DFT results

W (Im-3m), W vacancy at the ⟨100⟩ edge dislocation, Burgers vector ⟨100⟩, line along ⟨011⟩, glide plane (011), one defect per 8.9 Å of line by GGA-PBEsol (remark: the same calculation in r2SCAN missed its lab check) => Eb to the dislocation, positive if attractive 2.87 eV
amorphous In-Zn oxide (In:Zn = 5:1), In atom (bonded to 4 O; 3.63 Å from the defect) at an O vacancy (charge 0; the missing O was bonded to 3 In; nearest metals In at 1.8 Å, In at 1.9 Å, In at 2.2 Å, Zn at 3.4 Å and Zn at 3.5 Å) by r²SCAN (remark: such values missed their lab check, which had only other elements; a learned potential made the glass; it may ionize in a larger cell; includes a lasting rearrangement of the glass) => quadrupole coupling constant C_Q of ¹¹⁵In 270 MHz, EFG tensor asymmetry 0.70
polar orthorhombic (Pca21) Hf₀.₂₅Zr₀.₇₅O₂ with Ba on 3.12% of the cation sites and compensating vacancies on 1.56% of the O sites, stress-free, one quasi-random Zr24Hf7BaO63 cell by GGA-PBEsol => one third of the trace of the static dielectric tensor at fixed strain 25.7, static k value along the long a-axis at fixed strain 22.5, static dielectric constant along b at fixed strain 27.4, polar-axis (c) static dielectric constant, strain-clamped 27.2
reactant complex of the gas-phase protolysis Cu(iPr-amd) + HN(CH3)2 → Cu(N(CH3)2) + HiPr-amd, singlet; HiPr-amd: N,N'-diisopropylacetamidine, iPr-amd: N,N'-diisopropylacetamidinate by ωB97M-V//ωB97X-D3(BJ) (remark: not checked against measurements) => ΔH_298 with respect to the isolated reactants -126.9 kJ/mol
amorphous phase of GeS₂, one HCl molecule, at one cell's bottleneck, centred 2.56 Å from the nearest atom of the undisturbed glass, closest contact H to S 1.97 Å by transition-state theory on r²SCAN+rVV10 (remark: not checked against measurements; a learned potential made the glass; for the intact gas, which may also react with the glass; uncertain by an order of magnitude or more; a real film may be far more permeable) => log_10 of the 200 °C dilute-gas permeability through that cell, expressed in mol s⁻¹ m⁻¹ Pa⁻¹ -22.0, log_10 of the 400 °C dilute-gas permeability through that cell, expressed in mol s⁻¹ m⁻¹ Pa⁻¹ -20.0
Ga₂O₃ (amorphous), Ga atom (bonded to 5 O; 3.82 Å from the defect) at interstitial H (charge -1; as a hydroxyl; nearest metals Ga at 2.4 Å, Ga at 2.4 Å, Ga at 2.5 Å, Ga at 3.0 Å and Ga at 3.2 Å) by LAK on r²SCAN geometries (remark: such values missed their lab check; a learned potential made the glass; metals trap two of the electrons) => gallium-71 quadrupolar coupling C_Q 21.9 MHz
diffusion of the pair of substitutional Mn and a vacancy on Ni sites in bulk MnP-type NiSi by GGA-PBEsol (remark: not checked against measurements) => migration energy barrier 2.49 eV
the reaction AlF3* → AlF2* + F* on Pt(111) by harmonic transition-state theory on RPBE//rev-vdW-DF2 => log10 k_fwd (s⁻¹) at 200 °C 0.1, log10 k_fwd (s⁻¹) at 300 °C 2.3, log10 k_fwd (s⁻¹) at 400 °C 3.9, lg(k_rev/s⁻¹) at 300 °C, site-normalised, unit coverages 11.6, log10 of the reaction probability per gas-surface collision at 300 °C -10.9
tetragonal BTO (P4mm, #99), Mo on the Ba site (MoBa) by r²SCAN (remark: the perfect host is probably unstable at 0 K) => Bader charge of the Mo atom in charge state +1 1.87 e
Ni3Si (Pm-3m), dissolved Re, rich limits set by the pure elements or spontaneous vacancies, ignoring other compounds by optB86b-vdW on r²SCAN geometries (remark: the same calculation in r2SCAN missed its lab check) => equilibrium activation energy Q for diffusion via Ni vacancies in the Ni-rich limit, measured from its lowest-energy site 3.68 eV, Q (V_Ni mechanism, equilibrium, Si-rich, from the most stable site) 1.85 eV
NbSi2 (P6222), Hf on Si's site by PBEsol on r²SCAN geometries (remark: not checked against measurements) => Hf impurity formation energy, referenced to bulk Hf and bulk Si 1.87 eV
a-In-Zn-O (cation ratio In:Zn = 1:2), Zn atom (bonded to 4 O; 2.60 Å from the defect) at an O vacancy holding two H (charge 0; as two H on metals; the missing O was bonded to 1 In and 3 Zn; nearest metals Zn at 1.8 Å, In at 1.8 Å, Zn at 2.2 Å, Zn at 2.7 Å and In at 3.2 Å) by r²SCAN (remark: not checked against measurements; a learned potential made the glass; with the core hole its sign may differ) => Zn 1s binding energy shift without final-state effects, relative to the Zn average in the defect-free film 0.02 eV, initial-state contribution to the Zn 1s binding energy shift, referenced to the same atom with no defect present -0.13 eV
amorphous In-Ga-Zn oxide (In:Ga:Zn = 2:3:1), In atom (neighbours O at 2.13, 2.13, 2.15, 2.15, 2.24 and 2.44 Å; nearest metal Zn at 3.02 Å; 4.35 Å from the defect) at an O vacancy holding one H (charge 0; as H on metal; the missing O was bonded to 1 In, 1 Ga and 1 Zn; nearest metals Ga at 1.9 Å, Zn at 2.0 Å, In at 2.1 Å, In at 3.2 Å and In at 3.2 Å) by r²SCAN (remark: a learned potential made the glass; it may ionize in a larger cell; this form is never the stable one in HSE06) => l = 0 component of the spin population in the atom's PAW augmentation sphere 0.007 electrons, p-electron spin moment of the atom within its PAW sphere 0.000 electrons, d contribution to the atomic spin moment inside the PAW sphere 0.001 electrons
transition state of the first step in aqueous-phase Si-N cleavage of the SiCN model compound Si(OH)₃-NHSi(CH₃)₃ by HF plus H₃O⁺, 3 further explicit waters, etchant at 1 mol/L, its parts already together, associative path; at this point: Si-F forms by ωB97M-V/SMD//B3LYP-D4 => Wiberg bond index of the Si–N bond to the leaving group 0.54, central Si atomic charge (IAO) 1.90 e, intrinsic atomic orbital (IAO) charge of the departing nitrogen -0.93 e, Wiberg bond index of the forming Si–F bond 0.17
the reaction CH3NC* → CH2NC* + H* on Ni-terminated δ-Ni2Si(100) (axes b < a < c) precovered with 15.3 Si per nm², 1.05 nm² cell by RPBE//rev-vdW-DF2 (remark: the barrier may be too high, as the path starts above the reactants' lowest state; the surface itself rearranges) => activation barrier relative to the adsorbed reactant 1.16 eV, reverse Ea relative to isolated adsorbed products 1.08 eV, transition-state energy relative to that on the clean surface, both referenced to the gas phase 0.55 eV
interstitially incorporated Ni in amorphous Ta₃N₅, charge 0, mean over cells by r²SCAN+rVV10 on r²SCAN geometries (remark: not checked against measurements; a learned potential made the glass; charge or spin leaves the guest in some cells; an electronic state is unsure) => barrier to diffuse 10 Å from its lowest-energy site 1.58 eV
amorphous phase of In-Ga-Zn-O with 1:4:1 cation stoichiometry, O atom (bonded to 2 Ga and 1 Zn at 1.82 to 2.06 Å), defect-free, quenched sample 8 by LAK on r²SCAN geometries (remark: such values missed their lab check; a learned potential made the glass) => ¹⁷O QCC (C_Q) 5.74 MHz
gas-phase abstraction Ru(MeCp)2 + H → Ru(cyclo[C(CH2)CHCHCHCH])(MeCp) + H2 by transition-state theory with Eckart tunneling on ωB97M-V//ωB97X-D3(BJ) (remark: not checked against measurements) => log10 of the reaction efficiency k/k_coll at 100 °C in the high-pressure limit -5.9, log10 of the reaction efficiency k/k_coll at 200 °C in the high-pressure limit -5.1, log10 of the reaction efficiency k/k_coll at 300 °C in the high-pressure limit -4.5, log10 of the reaction efficiency k/k_coll at 400 °C in the high-pressure limit -4.0
gas-phase dissociative ionization e⁻ + Hf(OMe)3(OSiMe3) → Hf(OMe)3⁺ + OSiMe3 + 2 e⁻ by r²SCAN-D4//ωB97X-D3(BJ) (remark: not checked against measurements) => thermodynamic threshold energy at 0 K 11.73 eV
SiHCl₃* → SiHCl₂* + Cl* step on Si-terminated Mo₃Si(110) at a PF₃ precoverage of 3.7 nm⁻², 1.35 nm² cell by r²SCAN+rVV10//rev-vdW-DF2 (remark: the same calculation in rev-vdW-DF2 missed its lab check on clean surfaces' barriers; a lower path, on which other bonds change too, may exist; any barrier to entering the layer is left out) => Ea,app (from the gas-phase reactant) 0.15 eV
monoclinic ZrO2 (P21/c), Tc on Zr's site, net spin 1 μB at charge +2 and 2 μB at charge +1 by HISS + one-dimensional multiphonon theory with HSE06 coupling (remark: the host also self-traps holes; such values missed their lab check badly, and real capture can be far faster) => direct multiphonon-emission cross section for valence-band hole capture at 300 K, q = +1 4.3e-18 cm²
otherwise H-covered Si(001)-2×1, band of the bend of CH bonded to C and Si (the higher in wavenumber of 2 such; one mode per cell) at the reacting site after the step C2H2(g) → C2H2* (at the two atoms of one dimer (bare Si and bare Si)), 2.4 nm² cell by GGA-PBEsol (remark: not checked against measurements; the product may have lower forms) => integrated IR absorption intensity per cell, polarised along the surface normal 0.0 km/mol
aqueous AlCl₂(H₂O)-AsH₂ + HBr reaction (Al–As cleavage, AlAs cluster model), 3 further explicit waters, etchant at 1 mol/L, its parts already together, direct path with no adduct by ωB97M-V/SMD//B3LYP-D4 (remark: this method missed its lab check; includes the metal's uptake of water; the metal may hold too few waters) => G(reactant complex) − G(separated reactants) at 25 °C 7.9 kJ/mol, ΔG‡ of the first step (H transfer) measured from the separated reactants at 25 °C 27.5 kJ/mol, G_rel of the intermediate (bond retained, no new ligand but H₂O on the metal, T = 25 °C, isolated reactants as zero) -80.6 kJ/mol, G(TS2) − G(separated reactants), Al–Br forming, Al–As breaking, 25 °C -46.2 kJ/mol, Gibbs free energy of the product complex relative to the separated reactants at 25 °C -82.1 kJ/mol
CuCl (110), reaction Cu* + Cl* + NH3(g) → Cu vacancy + CuCl(NH3)(g) at a top Cu atom (originally bonded to 3 Cl), 1.60 nm² cell by r²SCAN+rVV10 (remark: not checked against measurements; the whole slab distorted, so it may not be the real surface) => net reaction energy per atom removed 0.95 eV